Computed values

formula & system & method & remark & initial-state contribution to the In 1s binding energy shift from the average over In atoms in the defect-free film [eV] & initial-state In 1s core-level shift (CLS) from the same atom's binding energy in the pristine structure [eV] \\
\hline
a-InGaZnO$_4$ at a low density of 5.24 g/cm³ & In atom (bonded to 5 O; 3.05 Å from the defect) at an O vacancy (charge +2; the missing O was bonded to 1 In, 1 Ga and 1 Zn; nearest metals In at 2.3 Å, Zn at 2.4 Å, Ga at 2.8 Å, In at 3.1 Å and Ga at 3.4 Å) & r2SCAN & not checked against measurements; a learned potential made the glass; without the cell's charged background, about 0.2 eV higher per unit of positive charge; with the core hole its sign may differ & 0.14 & 0.18 \\